Simulation summary

LaAlTa2O8 (Imm2)
functional: HSE06
crystallographic density Dx: 6.923 g/cc
nearest-neighbor distance averaged over all atoms: 1.908 angstrom
a-axis lattice constant: 6.372 angstrom
lattice parameter b: 7.003 angstrom
cell parameter along the c axis: 7.050 angstrom
mean bond length between the La site and its 6 nearest neighbours: 2.399 angstrom

1T-titanium ditelluride, +1% uniaxial deformation along [1-100]
functional: r2SCAN+D3(BJ)
lowest zone-centre optic mode frequency (negative when imaginary): 103.7 cm-1

B20 GeRu (P213), -0.5% uniaxial deformation along [110]
functional: r2SCAN
lowest zone-centre optic mode frequency (negative when imaginary): 120.2 cm-1

SiO2 (silicon dioxide) (I-42d)
functional: r2SCAN+D3(BJ)
static dielectric constant: 3.8
experiment: SiO2 (amorphous): static permittivity 3.9 (298 K)

LiTl2AlCl6 (Fm-3m)
functional: r2SCAN
formation energy: -1.62 eV atom⁻¹

Rb2AuI (R-3m)
functional: LDA
remark: doubtful
electron band mass: 0.32 m_0

Nb4Zr (R-3m)
functional: LDA
D(E) averaged from about 0.2 eV below to about 0.2 eV above EF: 1.504 states/eV per atom

AgRbS (P4/nmm)
functional: HSE06
calculated energy band gap: 1.60 eV